Sn5CoNa2 (I-42d)
functional: r2SCAN
mean atomic volume: 26.8 A^3/atom